| formula | symmetry | system | functional | remark | result |
|---|---|---|---|---|---|
| reaction Mo((CH3)3CN)2(N(CH3)2)2* → Mo((CH3)3CN)2(N(CH3)2)* + N(CH3)2* on Si-terminated tetragonal MoSi2(112) precovered with 3.6 I per nm² | - | slab area 1.65 × 10⁻¹⁴ cm² per cell | optB88-vdW//rev-vdW-DF2 | the same calculation in rev-vdW-DF2 missed its lab check on clean surfaces' barriers; the clean surface was searched harder than the layer; no saddle was found on the path; it binds differently on the clean surface | difference in the proposed energy profile's maximum, precovered minus clean surface, with the gas phase as energy zero 1.01 eV |
| Pb₂ZrTiO₆ | R3m | Fe at an interstitial site | DFT (r2SCAN) | - | closest iron–oxygen distance, charge state +5 1.79 angstrom; closest iron–oxygen distance, charge state +4 1.80 angstrom; closest iron–oxygen distance, charge state +3 1.82 angstrom; closest iron–oxygen distance, charge state 0 1.97 angstrom |
| diamond cubic Si | Fd-3m | Zn on Si's site next to interstitial C, net spin 1 μB at charge -1 and 0 μB at charge -2, in a metastable form at charge -1 | DFT (r2SCAN) | the same atoms are lower as another defect | total mass-weighted distortion ΔQ (-1/-2) 0.86 amu^½ Å; ΔR_max between charge states -1 and -2 0.10 angstrom |
| amorphous Ga-Zn oxide (Ga:Zn = 1:5) | - | O atom (bonded to 2 Ga and 2 Zn; to 1 Ga and 2 Zn without the defect; 3.11 Å from the defect) at an O vacancy with one H 2.8 Å away (charge -1; as H on metal; the missing O was bonded to 1 Ga and 2 Zn; the metals nearest to the vacant site are Zn at 1.5 Å, Ga at 1.6 Å, Zn at 1.9 Å, Zn at 3.2 Å and Zn at 3.5 Å) | DFT (r2SCAN) | not checked against measurements; a learned potential made the glass; metals trap two of the electrons, and in HSE06 such forms are almost never as stable as charge +1; without the cell's charged background, about 0.2 eV higher per unit of positive charge; with the core hole its sign may differ | initial-state contribution to the O 1s binding energy shift from the average over O atoms in the defect-free film -0.02 eV; ΔEB(O 1s, initial state) with respect to the same site in the defect-free cell 0.39 eV |
| amorphous multicomponent oxide with In, Ga and Zn cations in a mole ratio of 1:4:1 | - | O atom (neighbours Ga at 1.88 Å (which has 4 O), Ga at 1.95 Å (5 O), Ga at 1.96 Å (4 O); 3.83 Å from the defect) at an O vacancy holding one H (charge +1; as H on metal; the missing O was bonded to 2 Ga and 1 Zn; nearest metals Ga at 1.7 Å, Ga at 2.2 Å, Zn at 2.7 Å, Ga at 2.9 Å and Ga at 3.5 Å) | DFT (r2SCAN) | not checked against measurements; a learned potential made the glass; without the cell's charged background, about 0.2 eV higher per unit of positive charge; with the core hole its sign may differ | initial-state contribution to the O 1s binding energy shift from the average over O atoms in the defect-free film 0.74 eV; ΔEB(O 1s, initial state) with respect to the same site in the defect-free cell 0.90 eV |
| Ni₃Si | Pm-3m | vacancy-mediated migration of Ru, substitutional on the Ni site, paired with V_Ni | DFT (r2SCAN) | this method missed its lab check; an upper bound | extrinsic diffusion activation energy (fixed vacancy concentration) 1.10 eV |
| zincite (ZnO) | - | defect pair of a Ga dopant on a Zn site and an Ag dopant on a Zn site, charge state 0 | DFT (r2SCAN) | - | Q_O (Bader, single atom at r = 1.3 Å from the defect centre) -1.27 e; mean Bader charge per atom for 2 O atoms lying 2.5 Å from the defect center -1.29 e; Q_O (Bader, single atom at r = 2.7 Å from the defect centre) -1.24 e; Q_O (Bader, single atom at r = 2.8 Å from the defect centre) -1.24 e; Q_O (Bader, single atom at r = 3.4 Å from the defect centre) -1.29 e; Q_Zn (Bader, single atom at r = 3.6 Å from the defect centre) 1.27 e |
| Si0.5Ge0.5(100)-(2×1), with one H on each dimer atom | - | band of the N-C stretch of CH2 bonded to C and N (mixed with the C-C stretch of CH3 bonded to C; the lower in wavenumber of 2 such; one mode per cell) at the reacting site after the step Si-H* + Hf(NEtMe)4 → Si-Hf(NEtMe)3* + HNEtMe, 1.2 nm² cell | rev-vdW-DF2 | one random arrangement of the alloy; the product may have lower forms | ν̃_harm 865 1/cm |